DFT results

Calculations on a CaCoPt4AuSn(112) slab [P4/mmm] with r2SCAN yield a r2SCAN E_ads(H2O, molecular) of -0.85 eV. With r2SCAN, we obtain for the (11-21) surface of Fe2P [P-62m] a r2SCAN E_ads(H2O, molecular) of -0.54 eV. With r2SCAN, we obtain for the (0001) surface of Au3Ti6N4 [R3m] a r2SCAN E_ads(H2O, molecular) of -0.26 eV. With r2SCAN, we obtain for a Ru2ZnSn(11-20) slab [P6_3/mmc] a r2SCAN E_ads(H2O, molecular) of -0.49 eV. With r2SCAN, we obtain for the (121) surface of Pd8AuAl [P4/m] a r2SCAN E_ads(H2O, molecular) of -0.50 eV. Calculations on a Ni6BP2(11-21) slab [P-62m] with r2SCAN yield a r2SCAN E_ads(H2O, molecular) of -0.62 eV. With r2SCAN, we obtain for a Ni26Pt5AuGe29Si2B(011) slab [Pm] a r2SCAN E_ads(H2O, molecular) of -0.56 eV. Calculations on a Ti2AuC(0001) slab [P-3m1] with r2SCAN yield a r2SCAN E_ads(H2O, molecular) of -0.25 eV. Calculations on a Zr2PbN(0001) slab [P6_3/mmc] with r2SCAN yield a r2SCAN E_ads(H2O, molecular) of -0.81 eV. Calculations on a V4Au2C3(0001) slab [P-6m2] with r2SCAN yield a r2SCAN E_ads(H2O, molecular) of -0.24 eV. Calculations on a Ta2GeB3(010) slab [Cmcm] with r2SCAN yield a r2SCAN E_ads(H2O, molecular) of -0.13 eV. Calculations on the (01-15) surface of CdSn2As2 [R-3m] with r2SCAN yield a r2SCAN E_ads(H2O, molecular) of -0.38 eV. With r2SCAN, we obtain for a Ca2LaRu2O7(100) slab [Cmc2_1] a r2SCAN E_ads(H2O, molecular) of -1.09 eV.